Simulation summary

compound, space group, case, theory, result
Ag2Au4Y, I4/mmm, -, WC, heat of formation -0.37 eV/atom
monoclinic zinc molybdenum oxide, -, +1.5% uniaxial deformation along [001], MACE-MPA-0 (machine-learned potential), lowest zone-center optical phonon frequency (negative if imaginary) 77.28 cm-1
PdCo3Si4, R3, -, DFT-LDA, average DOS within approximately ±0.2 eV of the Fermi level 0.422 states/eV per atom
ScGe2SbSe5, Cm, -, PET-OMat-S (machine-learned potential), heat of formation -0.61 eV/atom
Fe3Ga, Immm, +2% uniaxial strain along [010], PBEsol+DMFT, max. long-lived d moment (PM state) 1.825 Bohr magnetons; largest instantaneous d-shell magnetic moment 2.360 Bohr magnetons
TiMo3S4Te4, P3m1, +0.5% uniaxial strain along [11-20], rVV10, volume 22.7 Å^3/atom
SnPAsO6, P312, -, DFT (PBEsol), compression modulus 138 GPa
Ni4TiSc, F-43m, -, LDA (VWN), calculated bandgap 0.00 eV